Simulation summary

Ga4Si3P3N13 (P-43n) | first-order quasi-harmonic phonons in HSE06 (with r²SCAN's k-mesh correction) | highest thermal expansion in any direction at 300 K by HSE06 2.5 10⁻⁶/K | size of the thermal expansion along the axis that changes most at 300 K by HSE06 2.5 10⁻⁶/K